[HSE06-D3(BJ)] pristine MgO(100), band of the Mg-N stretch of N bonded to two C and Mg (mixed with the skeletal bend at N bonded to two C and Mg; motion of the slab's own bonds; one mode per cell) at the reacting site after the step SiMe3(NMe2) → SiMe3* + NMe2*, simulation cell of 1.4 nm² (remark: such values missed their lab check in r2SCAN+rVV10; the product may have lower forms; less sure, as it couples to atoms that were held): harmonic normal-mode frequency = 436 cm⁻¹
[r2SCAN] A-La2O3, substitutional aluminum impurity at the lanthanum site paired with a substitutional aluminum impurity at the lanthanum site, charge 0, Ci but nearly C2h symmetry, local vibrational mode: the highest of 7 (remark: its lab check passed, but had no case like this): mode frequency (harmonic) = 730 cm⁻¹